When Co2 Ir1 Ru1 (I-4m2) is calculated with DFT-r2SCAN, the mean Bader charge (Co) is 0.31 e, the mean Bader charge (Ru) is 0.00 e and the mean Bader charge (Ir) is -0.61 e. We ran DFT-r2SCAN on La1 Mg4 Zn8 (I4/mmm) and found that its mean Bader charge (La) is 1.22 e and its mean Bader charge (Zn) is -0.79 e. When Ge2 In3 Ir1 Sc3 (P-62m) is calculated with DFT-r2SCAN, the mean Bader charge (Sc) is 1.53 e, the mean Bader charge (Ir) is -1.87 e, the mean Bader charge (In) is 0.13 e and the mean Bader charge (Ge) is -1.56 e. We ran r2SCAN+U on O8 P2 Pb1 V1 (C2/m) and found that its mean Bader charge (Pb) is 1.59 e, its mean Bader charge (V) is 2.33 e, its mean Bader charge (P) is 3.88 e and its mean Bader charge (O) is -1.46 e. When Ba1 Mo3 O10 (P21/c) is calculated with DFT-r2SCAN, the mean Bader charge (Ba) is 1.73 e, the mean Bader charge (Mo) is 2.82 e and the mean Bader charge (O) is -1.02 e. When Ca1 Cd1 Ge1 (P-62m) is calculated with DFT-r2SCAN, the mean Bader charge (Ca) is 1.37 e, the mean Bader charge (Cd) is -0.04 e and the mean Bader charge (Ge) is -1.33 e. We ran DFT-r2SCAN on Mg2PtZn6 (P-3m1) and found that its mean Bader charge (Mg) is 1.59 e, its mean Bader charge (Pt) is -2.14 e and its mean Bader charge (Zn) is -0.17 e. When Pu2Ti2O5Se2 (I4/mmm) is calculated with DFT-r2SCAN, the mean Bader charge (Pu) is 1.94 e, the mean Bader charge (Ti) is 2.26 e, the mean Bader charge (O) is -1.24 e and the mean Bader charge (Se) is -1.09 e. When B2 La1 Li1 O6 Rb2 (P21/c) is calculated with DFT-r2SCAN, the mean Bader charge (Rb) is 0.87 e, the mean Bader charge (Li) is 0.89 e, the mean Bader charge (La) is 2.19 e, the mean Bader charge (B) is 2.38 e and the mean Bader charge (O) is -1.60 e. We ran DFT-r2SCAN on Ca6AgAu3 (P21/m) and found that its mean Bader charge (Ca) is 1.30 e, its mean Bader charge (Ag) is -1.72 e and its mean Bader charge (Au) is -2.03 e. We ran DFT-r2SCAN on Ag1 Hf2 Ta1 (P4/mmm) and found that its mean Bader charge (Hf) is 0.92 e, its mean Bader charge (Ta) is -0.73 e and its mean Bader charge (Ag) is -1.11 e. We ran DFT-r2SCAN on Al1 Ni6 Zn1 (P-6m2) and found that its mean Bader charge (Ni) is -0.39 e, its mean Bader charge (Zn) is 0.33 e and its mean Bader charge (Al) is 1.99 e. When BiGa2CrO6 (C2/c) is calculated with r2SCAN+U, the mean Bader charge (Bi) is 1.91 e, the mean Bader charge (Ga) is 1.94 e, the mean Bader charge (Cr) is 1.93 e and the mean Bader charge (O) is -1.28 e. We ran DFT-r2SCAN on O10 Rh3 Sr4 (I4/mmm) and found that its mean Bader charge (Sr) is 1.62 e, its mean Bader charge (Rh) is 1.65 e and its mean Bader charge (O) is -1.14 e. We ran r2SCAN+rVV10 on C12H13N5O5 (P21) and found that its mean Bader charge (C) is 0.64 e, its mean Bader charge (H) is 0.40 e, its mean Bader charge (O) is -1.24 e and its mean Bader charge (N) is -1.33 e. We ran DFT-r2SCAN on Ba1 O8 Se2 Sr1 (R-3) and found that its mean Bader charge (Ba) is 1.70 e, its mean Bader charge (Sr) is 1.73 e, its mean Bader charge (Se) is 2.94 e and its mean Bader charge (O) is -1.16 e. We ran DFT-r2SCAN on Ca3 N8 Sc1 Ta3 (R-3m) and found that its mean Bader charge (Ca) is 1.46 e, its mean Bader charge (Sc) is 1.86 e, its mean Bader charge (Ta) is 2.57 e and its mean Bader charge (N) is -1.74 e. We ran r2SCAN+U+rVV10 on Au1 Br4 Fe1 (P-42c) and found that its mean Bader charge (Fe) is 1.39 e, its mean Bader charge (Au) is 0.29 e and its mean Bader charge (Br) is -0.42 e. We ran DFT-r2SCAN on As1 Ta2 (Pnnm) and found that its mean Bader charge (Ta) is 0.71 e and its mean Bader charge (As) is -1.42 e. We ran DFT-r2SCAN on As1 Cu2 Sb1 (Amm2) and found that its mean Bader charge (Cu) is 0.06 e, its mean Bader charge (Sb) is 0.18 e and its mean Bader charge (As) is -0.30 e. We ran r2SCAN+rVV10 on C7H5BrN2 (P21/c) and found that its mean Bader charge (C) is 0.27 e, its mean Bader charge (H) is 0.18 e, its mean Bader charge (N) is -1.34 e and its mean Bader charge (Br) is -0.10 e. We ran DFT-r2SCAN on Hf1 Mg2 Rh3 (P4/mmm) and found that its mean Bader charge (Mg) is 1.58 e, its mean Bader charge (Hf) is 1.66 e and its mean Bader charge (Rh) is -1.61 e. We ran DFT-r2SCAN on Ca2 Ga3 Ir4 Zr1 (P-4m2) and found that its mean Bader charge (Ca) is 1.44 e, its mean Bader charge (Zr) is 1.62 e, its mean Bader charge (Ir) is -1.37 e and its mean Bader charge (Ga) is 0.33 e. We ran r2SCAN+U+rVV10 on MnF4 (Pnma) and found that its mean Bader charge (Mn) is 2.25 e and its mean Bader charge (F) is -0.56 e. When Ba8 Cu1 Si16 (Pm) is calculated with DFT-r2SCAN, the mean Bader charge (Ba) is 1.33 e, the mean Bader charge (Cu) is -0.53 e and the mean Bader charge (Si) is -0.63 e. When Ca1 Mg2 Zn1 (Cmcm) is calculated with DFT-r2SCAN, the mean Bader charge (Ca) is 1.30 e, the mean Bader charge (Mg) is 0.60 e and the mean Bader charge (Zn) is -2.50 e. When Zr2Ti5Co2Rh (P4/mbm) is calculated with DFT-r2SCAN, the mean Bader charge (Zr) is 0.66 e, the mean Bader charge (Ti) is 1.01 e, the mean Bader charge (Co) is -2.12 e and the mean Bader charge (Rh) is -2.12 e. We ran DFT-r2SCAN on CaMg2Cu9 (R-3m) and found that its mean Bader charge (Ca) is 1.38 e, its mean Bader charge (Mg) is 1.55 e and its mean Bader charge (Cu) is -0.50 e. When F1 Mn3 O12 Sr5 (P63/m) is calculated with r2SCAN+U, the mean Bader charge (Sr) is 1.67 e, the mean Bader charge (Mn) is 1.95 e, the mean Bader charge (O) is -1.11 e and the mean Bader charge (F) is -0.86 e. When (C6H10O4N2)Cl2 (P-1) is calculated with r2SCAN+rVV10, the mean Bader charge (C) is 0.53 e, the mean Bader charge (H) is 0.54 e, the mean Bader charge (O) is -1.20 e, the mean Bader charge (N) is -1.17 e and the mean Bader charge (Cl) is -0.73 e. We ran r2SCAN+rVV10 on Ag1 Br6 Cd1 K2 (P21/c) and found that its mean Bader charge (K) is 0.86 e, its mean Bader charge (Ag) is 0.68 e, its mean Bader charge (Cd) is 1.06 e and its mean Bader charge (Br) is -0.57 e. When I2 O2 W1 (P4/mmm) is calculated with r2SCAN+rVV10, the mean Bader charge (W) is 2.63 e, the mean Bader charge (O) is -1.09 e and the mean Bader charge (I) is -0.22 e.